DFT results

At the ωB97X-D3(BJ) level, gaseous AlF3(NHMe2)⁺ (doublet, in loosely held pieces, cation of: (dimethylamine)trifluoroaluminium) shows a zero-point vibrational energy (ZPVE) of 2.705 eV.
At the r2SCAN+rVV10 level, a free-standing (101) film of 6 cation layers cut from tetragonal (P42/nmc) HfO2 (indexed on a 3.6 × 3.6 × 5.2 Å cell, bare, doped with 1 Be for Hf and 1 O vacancy per 45 Å² cell, dopants in the outermost cation layer) (remark: not checked against measurements; the doped film is only metastable) shows a mean effective co-ordination number of beryllium of 3.0, an average Be–ligand distance in the first coordination shell of 1.569 Å, an average atoms-in-molecules (AIM) charge on beryllium of 1.73 e, a distance from the O vacancy to the nearest Be atom of 3.34 Å and a change in bond vectors far from the dopant atoms (mean) of 0.01 Å.
According to transition-state theory on optB88-vdW//r2SCAN+rVV10, the reaction [C4H7O2]* + MoO2Cl2 → Cl* + [C4H7O2]MoO2Cl at a full inhibitor layer of butanoic acid (bound by nPrCOOH + OH* → C4H7O2* + H2O; 3.4 per nm²), less one molecule per cell, on amorphous SiO₂ with 4.1 OH/nm² (1.45 nm² slab cell, gas phase at 10 Pa) (remark: not checked against measurements; from a constrained structure, not a true saddle; one patch of a glass that a learned potential made; the separated products may be too high; the slab has a lower form; with estimated vibrations) has a log10 of the site-normalised net rate (s⁻¹) at 250 °C, parallel reactions not considered of -7.4, a log10 of the site-normalised net rate (s⁻¹) at 400 °C, parallel reactions not considered of -6.0 and a log10 of the site-normalised net rate (s⁻¹) at 550 °C, parallel reactions not considered of -5.0.
At the r2SCAN+rVV10 level, SiCl4 adsorbed on hydroxylated MgO(111), with 13.1 bridging OH per nm² (1.09 intact molecules per nm²) (remark: a bond of the surface opens) shows a sum of the net atomic Bader charges over the adsorbate of 0.00 e and a vacuum-level change caused by the adsorbate of 3.04 eV.